First-principles data

crystal & space group & theory & result \\
\hline
Rb$_{3}$NbBr$_{6}$ & P2$_{1}$/c, #14 & r2SCAN+rVV10 & average Bader charge of Rb 0.85 e; average Bader charge of Nb 1.72 e; average Bader charge of Br -0.71 e \\
LiNpHfS$_{4}$ & Imma, #74 & r2SCAN meta-GGA & average Bader charge of Li 0.90 e; average Bader charge of Np 1.91 e; average Bader charge of Hf 2.25 e; average Bader charge of S -1.27 e \\